amorphous Ni0.57Zn0.43; r2SCAN (remark: a learned potential made the glass; some cells are partly ordered); density: 8.62 g/cm^3